First-principles data

## C₄H₄Li₂O₆ (space group No. 14)
r²SCAN+rVV10 shifted to the HSE06 gap results
n (λ = 589 nm, E at 40° to c): 1.49
n(589 nm) at 46° from the a axis: 1.60
index of refraction for b-polarized light (589 nm): 1.70

## C₆H₁₅NO₈ (space group No. 4)
r²SCAN+rVV10 results
elastic stiffness C44: 11.8 GPa
elastic stiffness C55: 6.4 GPa
elastic stiffness C66: 8.8 GPa
elastic stiffness C15: -1.8 GPa
elastic stiffness C25: -2.3 GPa
elastic stiffness C35: 1.7 GPa